[DFT-r2SCAN] alpha-gallium nitride, As_N-V_N associate, overall spin moment 1 μB when the defect charge is 0, 0 μB when it is -1 (remark: such barriers missed their lab check, and real ones can be far lower): classical capture barrier from the configuration-coordinate curves (electron capture at charge 0) = 0.10 eV, Marcus capture barrier (electron capture at charge 0) = 0.10 eV, classical capture barrier from the configuration-coordinate curves (hole capture at charge -1) = 1.46 eV, Marcus capture barrier (hole capture at charge -1) = 1.01 eV
[DD-r²SCAN] 4H-silicon carbide (P63mc), Al_C defect, C(h) site, total magnetization 1 μ_B (q = 0) and 0 μ_B (q = -1), metastable structure at q = -1 (remark: the same atoms are lower as another defect; such barriers missed their lab check, and real ones can be far lower): classical capture barrier from the configuration-coordinate curves (electron capture at charge 0) = 0.89 eV, Marcus capture barrier (electron capture at charge 0) = 0.85 eV, Marcus capture barrier (hole capture at charge -1) = 1.83 eV
[DFT-HSE06] bixbyite indium(III) oxide (Ia-3), F_i-H_i associate, overall spin moment 1 μB when the defect charge is +1, 0 μB when it is 0 (remark: such barriers missed their lab check, and real ones can be far lower): classical capture barrier from the configuration-coordinate curves (electron capture at charge +1) = 0.29 eV